Simulation summary

orthorhombic HfCo2Ge in No. 63 was studied in r²SCAN, where its number of 3d electrons per cobalt atom in filled states equals 7.8, its cobalt 3d band centre (filled states only, valence band top at zero) equals -2.34 eV, its number of 5d electrons per hafnium atom in filled states equals 3.2, its hafnium 5d band centre (filled states only, valence band top at zero) equals -2.68 eV, its number of 4s electrons per germanium atom in filled states equals 1.4 and its germanium 4s band centre (filled states only, valence band top at zero) equals -9.81 eV.
Within r²SCAN, monoclinic WSrON2 in No. 14 is found to have a number of 5d electrons per tungsten atom in filled states of 3.4, a tungsten 5d band centre (filled states only, valence band top at zero) of -4.30 eV, a number of 2p electrons per oxygen atom in filled states of 5.1, an oxygen 2p band centre (filled states only, valence band top at zero) of -3.52 eV, a number of 2p electrons per nitrogen atom in filled states of 4.2 and a nitrogen 2p band centre (filled states only, valence band top at zero) of -2.76 eV.